DFT results

optB88-vdW//r²SCAN+rVV10 run on bare Ru(0001), tetrakis(dimethylamido)hafnium adsorbed on a full inhibitor layer of butanoic acid (bound by nPrCOOH → C4H7O2* + ½ H2; 6.3 per nm²), less one molecule per cell,, 1.57 nm² cell (remark: not checked against measurements) finished: molecular adsorption energy (negative if bound) = -0.77 eV
ωB97M-V//r²SCAN+rVV10 run on methyl-terminated amorphous SiO2 with residual OH (2.8 Si-CH3 and 1.4 OH per nm²), a model of SiOCH, triethylaluminium adsorbed, 1.45 nm² cell (remark: not checked against measurements; one patch of a glass that a learned potential made; the slab may have a lower form) finished: molecular adsorption energy (negative if bound) = -1.13 eV
r²SCAN+rVV10 run on bare W(110) slab, MoCl5 adsorbed on a full inhibitor layer of acetylacetone (enol) (bound by Hacac → C5H7O2* + ½ H2; 2.7 per nm²), 1.48 nm² cell (remark: not checked against measurements; the inhibitors move aside, over an unknown barrier) finished: molecular adsorption energy (negative if bound) = -1.70 eV
optB88-vdW//r²SCAN+rVV10 run on clean TiN(100), tetrakis(dimethylamido)zirconium adsorbed on a full inhibitor layer of bis(dimethylamino)dimethylsilane (bound by SiMe2(NMe2)2 → SiC4H12N* + C2H6N*; 1.1 per nm²), 1.78 nm² cell (remark: not checked against measurements) finished: molecular adsorption energy (negative if bound) = -1.01 eV
rev-vdW-DF2//r²SCAN+rVV10 run on a-Si3N4 surface bearing 4.3 NH2 groups and 4.3 NH groups per nm², H2 adsorbed on a full inhibitor layer of hexafluoroacetylacetone (enol) (bound by Hhfac + NH2* → C5HO2F6* + NH3; 1.7 per nm²), 1.16 nm² cell (remark: r2SCAN+rVV10 missed its lab check on layers' densities and losses; one patch of a glass that a learned potential made; the slab has a lower form) finished: molecular adsorption energy (negative if bound) = -0.06 eV
ωB97M-V//r²SCAN+rVV10 run on amorphous Al2O3 with 7.2 OH per nm², H2 adsorbed on a full inhibitor layer of ethanethiol (bound by EtSH + OH* → C2H5S* + H2O; 4.5 per nm²), 1.11 nm² cell (remark: r2SCAN+rVV10 missed its lab check on layers' densities and losses; one patch of a glass that a learned potential made; the slab has a lower form) finished: molecular adsorption energy (negative if bound) = -0.08 eV
RPBE//r²SCAN+rVV10 run on bare Mo(110) slab, Si(NCO)4 adsorbed, 1.12 nm² cell (remark: not checked against measurements) finished: molecular adsorption energy (negative if bound) = -1.79 eV
r²SCAN+rVV10 run on amorphous HfO2 with 6.7 OH per 100 Å² of surface, benzaldehyde adsorbed, 1.19 nm² cell (remark: not checked against measurements; one patch of a glass that a learned potential made) finished: molecular adsorption energy (negative if bound) = -1.41 eV